Calculated properties

According to rev-vdW-DF2//r2SCAN+rVV10, the reaction Ni(CO)4 → Ni(CO)3* + CO (neutral ligand's displacement) on monoclinic HfO$_2$(-111) with hydroxyl coverages of 2.3 OH/nm² (terminal) and 2.3 OH/nm² (bridging) (lateral cell area of 1.31 nm²) (remark: not checked against measurements) has an E$_a$ from the adsorbed state of 1.02 eV, an apparent activation energy (TS relative to the separated reactants) of 0.48 eV, an energy barrier of the reverse surface reaction, from adsorbed products of 0.50 eV and a max(E$_j$ − E$_i$) over all states i and later states j of the reaction path, including the desorbed state of 1.03 eV.

At the r2SCAN+rVV10 level, the reaction O-VO(OiPr)2* + H2O → O-VO(OH)(OiPr)* + iPrOH (co-reactant's ligand exchange; following O-H* + VO(OiPr)3 → O-VO(OiPr)2* + iPrOH; the grafted V is bonded to one O of the surface) on α-cristobalite SiO$_2$(101) with 4.9 single Si-OH groups per nm² (lateral cell area of 1.63 nm²) (remark: this method missed its lab check on barriers; the reference surface relaxed to a lower form) shows an E$_a$ from the adsorbed state of 0.64 eV, an apparent activation energy (TS relative to the separated reactants) of -0.05 eV, an energy barrier of the reverse surface reaction, from adsorbed products of 0.43 eV and a max(E$_j$ − E$_i$) over all states i and later states j of the reaction path, including the desorbed state of 1.06 eV.

According to HSE06-D3(BJ)//r2SCAN+rVV10, the reaction O-H* + O-Y(OH)2* → (O)2Y(OH)* + H2O (condensation; following O-H* + YCp3 → O-Y(C5H5)2* + CpH and then O-Y(C5H5)2* + H2O → O-Y(C5H5)(OH)* + CpH and then O-Y(C5H5)(OH)* + H2O → O-Y(OH)2* + CpH; the grafted Y is bonded to one O and two OH of the surface) on α-Al$_2$O$_3$(0001) bearing 15.3 bridging OH per nm² (hydroxylated) (lateral cell size 1.37 nm²) (remark: not checked against measurements) has an activation energy of 0.64 eV, a reverse energy barrier from the product state before desorption of 0.03 eV and an overall barrier E$_b$ (biggest climb from any state to a downstream state, up to and including desorption) of 1.51 eV.

At the HSE06-D3(BJ)//r2SCAN+rVV10 level, the ligand transfer F* + SiCl4 → Cl* + SiFCl3, which hands Cl to a top Zr atom (originally bonded to 5 F and 3 O; already with 1 Cl in place of as many F) on m-ZrO$_2$(-111) fluorinated to 18.0 F per nm² (A = 1.33 nm² per surface cell) (remark: r2SCAN+rVV10 missed its lab check on barriers; a higher saddle may lie on the way; the starting surface has a lower form; the surface is metastable, as it has a lower form) shows an E$_a$ from the adsorbed state of 1.19 eV, an energy of the transition state relative to the isolated reactants of 0.59 eV and a transition-state energy relative to the adsorbed products of 0.58 eV.

At the rev-vdW-DF2//r2SCAN+rVV10 level, the reaction Bi(CH3)3(g) → Bi(CH3)2* + CH3* (dissociative adsorption) at the two atoms of one dimer (bare As and bare As) on clean (001) surface of GaAs in the c(4×4)β structure (dimer in the middle position of its block, in-plane cell area 1.28 nm²) (remark: r2SCAN+rVV10 missed its lab check on barriers) shows an E$_a$ from the adsorbed state of 1.80 eV, an apparent activation energy (TS relative to the separated reactants) of 1.43 eV, an activation energy for the back reaction of 2.12 eV and an overall energy barrier (largest rise from any state to a later one) of 1.80 eV.

At the HSE06-D3(BJ)//r2SCAN+rVV10 level, the ligand transfer F* + SiBr4 → Br* + SiFBr3, which hands Br to a top Sc atom (originally bonded to 5 F) on ScF$_3$(100) surface at its five-coordinated site (A = 1.62 nm² per surface cell) (remark: r2SCAN+rVV10 missed its lab check on barriers) shows an E$_a$ from the adsorbed state of 0.29 eV, an energy of the transition state relative to the isolated reactants of -0.50 eV and a transition-state energy relative to the adsorbed products of 0.45 eV.

According to rev-vdW-DF2//r2SCAN+rVV10, the reaction SiH2Cl2 → SiH2Cl* + Cl* (dissociative adsorption) on pristine Re(0001) surface (lateral cell area of 1.05 nm²) (remark: r2SCAN+rVV10 missed its lab check on barriers; a lower path may exist) has an E$_a$ from the adsorbed state of 0.33 eV, an apparent activation energy (TS relative to the separated reactants) of -2.21 eV and an activation energy for the back reaction of 0.84 eV.

At the HSE06-D3(BJ)//r2SCAN+rVV10 level, the ligand transfer F* + AlCl(CH3)2 → CH3* + AlFCl(CH3), which hands CH3 to a top Ca atom (originally bonded to 7 F) on CaF$_2$(111) (A = 1.52 nm² per surface cell) (remark: r2SCAN+rVV10 missed its lab check on barriers; a lower path may exist; no saddle was found; the barrier may be largely the molecule's release from another site) shows an E$_a$ from the adsorbed state of 3.10 eV.

According to ωB97M-V//r2SCAN+rVV10, the reaction O-H* + TiCp(OMe)3 → O-Ti(C5H5)(OMe)2* + MeOH (first ligand exchange) on hydroxylated anatase TiO$_2$(001) (4.7 terminal OH nm⁻²) (lateral cell area of 1.28 nm²) (remark: r2SCAN+rVV10 missed its lab check on barriers; a higher saddle may lie on the way; a lower path may exist) has an E$_a$ from the adsorbed state of 0.82 eV, an apparent activation energy (TS relative to the separated reactants) of -0.64 eV, an energy barrier of the reverse surface reaction, from adsorbed products of 0.37 eV and a max(E$_j$ − E$_i$) over all states i and later states j of the reaction path, including the desorbed state of 0.87 eV.

According to r2SCAN+rVV10, the etch step H(g) → H (on the site's neighbour N), with none of the surface's bonds parted (the first reaction of H• near the Si-N back bond (to *NH) of (*N)2(*NH)SiF) on a-Si$_3$N$_4$ (4.3 F nm⁻², 4.3 NH nm⁻²) (near the site: one N that starts bonded to H at 1.01, Si at 1.69 and Si at 1.71 Å, 1.16 nm² cell) (remark: this method missed its lab check on barriers; another bond may react more easily; its edge-sharing tetrahedra may be unusually reactive; one patch of a glass that a learned potential made; one site of one small amorphous model; semilocal DFT tends to lower or remove radicals' barriers; the surface is metastable, as it has a lower form) has an E$_a$ (from the adsorbed state) of 0.75 eV, an E(TS) − E(separated reactants) of 0.64 eV, an energy barrier for the reverse reaction of 1.40 eV and an overall energy barrier (largest rise from any state to a later one) of 0.75 eV.

At the r2SCAN+rVV10 level, the etch step CHF3(g) → CHF2 (on 1 Ag) + F (on 3 Ag) (CHF3 breaking its C-F bond) on pristine Ag(111) surface (A = 1.15 nm² per surface cell) (remark: not checked against measurements) shows an E$_a$ from the adsorbed state of 1.88 eV, an energy of the transition state relative to the isolated reactants of 1.65 eV, an energy barrier for the back reaction of 0.99 eV and an overall barrier (largest rise from any state to a later one) of 1.88 eV.

At the r2SCAN+rVV10 level, the reaction GaCl3(g) → GaCl2* + Cl* (dissociative adsorption; GaCl2 goes to the N atom and Cl to the Al atom) at two top atoms that face each other across a trough (bare Al and bare N) on clean (10-10)-oriented AlN surface (lateral cell area of 1.23 nm²) (remark: this method missed its lab check on barriers; other bonds change too) shows an E$_a$ from the adsorbed state of 0.25 eV, an apparent activation energy (TS relative to the separated reactants) of -3.73 eV and an activation energy for the back reaction of 0.05 eV.